Computed values

VNi₂Al₃ in P4/mmm by WC -> density of electronic states g(E) within roughly 0.2 eV on either side of the Fermi level 0.456 states/eV per atom
Ba₄AsSe₂(110) surface in Cmcm, 8.7 Å film by r2SCAN -> specific surface energy 0.46 J/m²
MgZr₄N₅ in I4/m, H(N) center (next to 2 Mg and 4 Zr), 1 in 15 by r2SCAN -> density of electronic states g(E) within roughly 0.4 eV on either side of the Fermi level 0.240 states/eV per atom
WSi₂C₃ in P3m1, V(C)⁰ center (next to 3 Si and 1 W), 24-atom cell, from the pure elements by SevenNet-l3i5 (machine-learned potential) -> formation enthalpy 2.00 eV
NbNi₇ in P-6m2 by r2SCAN+SOC (remark: doubtful: the average over energy may be far from the value at the Fermi level itself, and can even change the other way) -> density of electronic states g(E) within roughly 0.4 eV on either side of the Fermi level 1.395 states/eV per atom
IrNi₆Cu₂Ag₃ in Immm by optPBE-vdW (remark: doubtful: it includes the strain energy of another functional's geometry) -> ΔH_mix relative to IrNi₆Cu₅ (Immm) and IrNi₆Ag₅ (Immm) 41.36 meV atom⁻¹
Cs₂TcBr₆(110) surface in Fm-3m, 11.1 Å film by HSE06 -> work function φ 5.77 eV
TiBr2I in Ama2, neutral Ti-on-I antisite, 32-atom cell by HSE06+D3(BJ) (remark: doubtful) -> total spin moment per cell 3 μB, max. atomic spin moment ms 0.848 μB
Fe₁₅Pd in Pm-3m by r2SCAN -> density of electronic states g(E) within roughly 0.4 eV on either side of the Fermi level 0.656 states/eV per atom, spin polarization near the Fermi level -60.37 %, max. atomic spin moment ms 2.869 μB
CaNi4AsP2 in P4/mmm, neutral As-on-P antisite, 32-atom cell by r2SCAN -> density of electronic states g(E) within roughly 0.4 eV on either side of the Fermi level 0.602 states/eV per atom
BiSb₃Te₃ in C2/m, Se(Te) center (next to 3 Bi and 3 Sb), 1 in 18 by PET-MAD-S 1.6+D3(BJ) (machine-learned potential) -> ΔE_sub -0.25 eV
CaAl₂As₂ in R-3m, V(Ca)⁰ center, 65-atom cell, from the pure elements by PBEsol (remark: doubtful) -> formation enthalpy 3.08 eV
SrTeO₄ in I4₁/a, Oᵢ⁰ center, 24-atom cell by HSE06 -> calculated maximum gap around the Fermi energy 2.886 eV, calculated energy gap between occupied and unoccupied states 2.886 eV
Zr4TiC5 in C2/m, Na substituting for Zr (site 1 of 2), 1 in 12 by r2SCAN+SOC -> density of electronic states g(E) within roughly 0.4 eV on either side of the Fermi level 0.293 states/eV per atom
LuSb5TeO12 in P1 by r2SCAN+D3(BJ) -> ΔH_mix relative to Sb₆TeO₁₂ (R-3) and Lu₆TeO₁₂ (R-3) 25.25 meV atom⁻¹
TaNi₃ in Pm-3n, Ti(Ta) center, 1 in 8 by HSE06 -> density of electronic states g(E) within roughly 0.4 eV on either side of the Fermi level 0.555 states/eV per atom